DFT results

When FeCo2Pt (I-4m2) is calculated with r²SCAN, the λ_dip (reflectance) is 430 nm and the minimum reflectance of the dip is 59 %.